{"compound": "Cs3B6H12S4Br", "space_group": "P63mc", "method": "DFT (r2SCAN)", "ε(0)": 5.5}